First-principles data

Zr5Te3I (space group Cm) by r2SCAN => atomic volume 25.3 A^3/atom
In3SnO6(011) surface (space group Ibca) by r2SCAN => surface energy 0.70 J/m^2
AgGaGeSiP4(100) surface (space group I-4) by r2SCAN+rVV10 => surface energy 0.94 J/m^2
KHI2 (space group P2_1/c) by r2SCANh => total (electronic + ionic) dielectric constant 6.4